Computed values

DFT-r2SCAN gives V2Ag3Zn (P4/mmm) (remark: not the ground state; doubtful) an out-of-plane (c-axis) ρλ product of 18.44 10⁻¹⁶ Ω m².